uncovered, distorted (100) face of TaN in its cubic phase, surface Ta atom (bonded to 5 N, and to C of the adsorbate; 0.7 Å below the adsorbate-free surface's top heavy atom) beside reacted SiMe3(NHSiMe3) (split into C3H10NSi (on Ta) and C3H9Si (on Ta)), surface coverage 0.65 nm⁻²
functional: r2SCAN on r2SCAN+rVV10 geometries
remark: the thin slab distorts; the surface is metastable, as it has a lower form; other products may be lower
Bader charge of Ta (ground state): 1.84 e
Bader charge of Ta (with the core hole, counting its charge): 1.35 e